Computed values

When Li2ZrTiO4 [I-4m2, No. 119] is calculated with r2SCAN meta-GGA, the magnetic moment is 0.00 Bohr magnetons per atom.
We ran DFT (PBE) on Mn2Ge2P [P-4c2, No. 116] and found that its atomic volume is 13.3 A^3/atom.